The (11-20) facet of Cs2LiIrBr6 [P-3m1] (11.2 Å thick film) was studied in HISS (remark: doubtful: it includes the strain energy of another functional's geometry), where its surface energy per unit area equals 0.15 J m-2. SnGe2SeTe2 [Cm] was studied in LDA (remark: doubtful: the gap is so narrow that the bands may be inverted), where its electron effective mass m* equals 0.12 mₑ.